r²SCAN predicts that monoclinic Na₂IrO₄ (space group #15) has a largest site-resolved magnetic moment of 0.92 Bohr magnetons, a magnetization of 0.00 T and an energy change from FM to the most stable non-FM ordering of -143 meV per magnetic atom.